{"formula": "Ta6WMo", "sg": "I4/mmm", "case": "neutral Mo-on-W antisite, 32-atom cell, from the pure elements", "xc": "hybrid DFT (HSE06)", "remark": "doubtful: it includes the strain energy of another functional's geometry", "defect formation energy [eV]": -0.27}
{"formula": "Tl2VCl5F", "sg": "No. 107", "xc": "DFT (r2SCAN)", "energy of formation [eV/atom]": -1.59}
{"formula": "MgScZr2", "case": "(110) slab, ~9 Å thick, outermost Mg replaced by Li", "xc": "DFT (PBEsol)", "mean distance to the nearest neighbour [Å]": 3.006, "height between the outermost atoms [Å]": 6.915, "distance from a replaced site to the nearest atom of the rest of the film [Å]": 3.114}
{"formula": "UCuAs2", "sg": "P4/nmm", "case": "Ni substituting for Cu, 1 in 8", "xc": "hybrid DFT (HSE06)", "remark": "doubtful: it includes the strain energy of another functional's geometry", "substitution energy [eV]": -0.69}
{"formula": "TiMo2CrN4", "sg": "No. 8", "case": "carbon atom occupying a nitrogen lattice site (C_N) (next to 3 Cr and 3 Ti), 1-in-16 replacement", "xc": "DFT (PBEsol)", "remark": "doubtful: the cells may differ in a second way, such as a distortion that only some of them made, so their differences needn't come from the stated change", "lattice constant a [Å]": 4.872, "lattice constant b [Å]": 2.813, "lattice constant c [Å]": 10.89, "mean distance from the doped site to its 6 nearest neighbours [Å]": 2.054, "change in volume per atom [%]": 0.201}
{"formula": "Cs5CuAs2", "sg": "No. 166", "case": "(10-10)-oriented surface, 7.1 Å slab", "xc": "DFT (r2SCAN)", "surface energy [J/m2]": 0.23}
{"formula": "Ta5CdS12", "sg": "No. 157", "case": "mid pair", "xc": "HSE06+D3(BJ)", "density of states within about 0.4 eV of the Fermi level [states/eV per atom]": 0.253}
{"formula": "MgZn4Se4Te", "sg": "No. 5", "xc": "hybrid DFT (HSE06)", "volume [Å³/atom]": 24.9}
{"formula": "BaLa3", "sg": "P4/mmm", "xc": "PET-OMAD-S (machine-learned potential)", "remark": "doubtful: it relaxed to a cell whose proportions differ from the given one's by over 8%", "bulk modulus [GPa]": 16}
{"formula": "Zr3Co2Sn3", "sg": "P-62m", "xc": "PET-OMat-S (machine-learned potential)", "volume [Å³/atom]": 19.3}
{"formula": "Ag2AlF5", "sg": "Immm", "case": "(100) surface, 9.2 Å film", "xc": "r²SCAN+D3(BJ)+SOC", "remark": "doubtful: it includes the strain energy of another functional's geometry", "surface energy [J/m2]": 0.75}
{"formula": "monoclinic indium germanate", "case": "platinum atom occupying a germanium lattice site (Pt_Ge), 1-in-6 replacement", "xc": "hybrid DFT (HSE06)", "remark": "doubtful: it includes the strain energy of another functional's geometry", "substitution energy [eV]": 6.43}
{"formula": "hexagonal K3Bi", "sg": "P63/mmc", "case": "(0001) surface, 16.3 Å film", "xc": "MS1", "electron affinity [eV]": 1.92}
{"formula": "Li2TlAsS4", "sg": "No. 121", "xc": "DFT (PBEsol)", "lattice constant a [Å]": 6.590, "lattice constant c [Å]": 7.978, "density [g/cm³]": 4.039, "mean distance to the nearest neighbour [Å]": 2.381, "mean distance from S to its nearest neighbour [Å]": 2.187}
{"formula": "TiIr2", "sg": "No. 65", "case": "(010)-oriented surface, 11.8 Å slab", "xc": "PET-OMAD-S (machine-learned potential)", "surface energy [J/m2]": 2.90}
{"formula": "HPbOI", "sg": "No. 62", "case": "(010)-oriented surface, 4.2 Å slab", "xc": "DFT (PBEsol)", "ionization energy [eV]": 5.41}
{"formula": "In3Ga3As4Sb2", "sg": "Pm", "case": "Te substituting for As (site 4 of 4), 1 in 8", "xc": "DFT (LDA)", "remark": "doubtful", "substitution energy [eV]": 0.18}
{"formula": "MgTaPt2", "case": "(110) slab, ~12 Å thick, outermost Mg replaced by Cd", "xc": "hybrid DFT (HSE06)", "work function [eV]": 4.65}
{"formula": "RbTlS5", "sg": "No. 8", "case": "neutral thallium vacancy (V_Tl), supercell of 28 atoms", "xc": "DFT (r2SCAN)", "net spin moment of the cell [μB]": 1, "largest spin moment on one atom [μB]": 0.166}
{"formula": "HfTaPt2Si2", "sg": "No. 31", "xc": "DFT (r2SCAN)", "calculated band gap [eV]": 0.00}
{"formula": "Zr2Ta2MoC5", "sg": "Cm", "case": "Sn substituting for Ta (site 1 of 2), 1 in 6", "xc": "mBEEF", "remark": "doubtful: it includes the strain energy of another functional's geometry", "substitution energy [eV]": 5.46}
{"formula": "wolframite-type NiMoO4", "sg": "P2/c", "case": "Pb substituting for Ni, 1 in 4", "xc": "DFT (r2SCAN)", "remark": "not the ground state", "net spin moment of the cell [μB]": 6, "largest spin moment on one atom [μB]": 1.682}
{"formula": "AuBi", "case": "(110) film, about 10 Å thick, with Pd for the outermost Au", "xc": "HISS+SOC", "calculated band gap [eV]": 0.00}
{"formula": "TeSeF", "sg": "No. 2", "case": "2D form, 1 monolayer", "xc": "DFT (LDA)", "remark": "doubtful: it includes the strain energy of another functional's geometry", "energy of formation [eV/atom]": -0.76}